## zinc oxide (ZnO), lead incorporated on the zinc sublattice, charge +1, spin 1/2, about C3v symmetry, nucleus: Pb with 4 O at 2.17 to 2.19 Å, part of the defect and with the most spin
DD-PBE0 on HSE06 geometries results
N↑ − N↓ in the atom's Voronoi cell: 0.218 electrons

## germanium (Ge), bismuth–phosphorus complex (Bi_Ge–P_Ge), μ_tot(q = +2) = 0 μB, μ_tot(q = +1) = 1 μB
DD-r2SCAN results
remark: one charge is never the lowest (negative U); the pair isn't bound at some charges; such values missed their lab check
vertical electron photoionization energy of the defect in charge state +1: 0.69 eV

## F diffusion along the Σ11 (113)[1-10] symmetric tilt grain boundary in bcc W
RPBE results
remark: the same calculation in r2SCAN missed its lab check
segregation energy from the energetically most favorable site in bulk tungsten (negative if exothermic): -3.20 eV

## aluminum nitride (AlN), boron–calcium complex (B_Al–Ca_Al), energetically preferred configuration in each charge state
HSE06 hybrid DFT results
remark: it may have changed its form; not checked against measurements
formation energy at -2% (001) biaxial strain relative to the unstrained crystal, charge state -1, Fermi level at the valence band maximum: 451 meV

## molybdenum disulfide (MoS₂), Mo primary knock-on atom (PKA), 2H polytype, coordinated by 6 S, 150-atom supercell, T = 0 K, r2SCAN+rVV10 lattice parameters, recoil direction about 3° from [-1010] and 38° from the direction to a bonded neighbor, impact parameter 1.5 Å with the S atom 1.9 Å ahead, single trajectory at a recoil energy of 42.8 eV
r2SCAN molecular dynamics results
instantaneous KE of the primary recoil (t = 6.14 fs): 38.24 eV
instantaneous KE of the primary recoil (t = 10.11 fs): 31.03 eV
instantaneous KE of the primary recoil (t = 14.62 fs): 21.61 eV
instantaneous KE of the primary recoil (t = 19.99 fs): 13.12 eV
instantaneous KE of the primary recoil (t = 31.39 fs): 5.62 eV
instantaneous KE of the primary recoil (t = 45.82 fs): 2.57 eV

## fluorinated m-HfO₂(-111) at a coverage of 18.3 F atoms nm⁻², Hf atom (bonded to 4 I, and to 2 F of the surface) of intact adsorbed HfI4, at a coverage of 0.76/nm²
PBEsol ΔSCF on r2SCAN+rVV10 geometries results
remark: not checked against measurements; the surface is metastable, as it has a lower form; at best metastable, as a reacted form is lower; a bond of the surface opens; less sure for a transition metal in a compound
XPS chemical shift of Hf 4f7/2 vs. Hf bonded to 4 I in HfI₄(g): -0.34 eV

## elementary step HCHO(ad) → CH₂(ad) + O(ad) on acac-modified Ir(111) (ligand density 3.1 nm⁻²), 1.61 nm² cell, acac: acetylacetonate
harmonic transition-state theory on rev-vdW-DF2 results
remark: this method missed its lab check on clean surfaces' barriers; the layer has a lower arrangement that the search missed; the barrier may be too high, as the path starts above the reactants' lowest state; the search may have missed a lower arrangement of the layer
log10 of the reactive uptake coefficient at 300 °C, excluding site blocking by the layer: -10.6

## a-InGaZnO (In:Ga:Zn = 1:2:1), O atom (neighbours Zn at 1.92 Å (which has 4 O), Ga at 1.99 Å (5 O), Ga at 2.09 Å (6 O), In at 2.18 Å (6 O)), defect-free quenched configuration #8, spectral broadening 1 eV, measured ZnO peak used as the energy calibration standard
LAK with a full core hole on r2SCAN geometries results
remark: such values missed their lab check; a learned potential made the glass
X-ray absorption onset E_onset at the O K edge (0.25 Mb criterion): 532.27 eV
O K-edge XAS intensity-weighted average energy (IWAE, 528–548 eV): 538.81 eV
oxygen K-edge absorption peak energy (1st of 2 peaks): 533.8 eV
energy position of oxygen K-edge XANES peak 2 of 2: 539.3 eV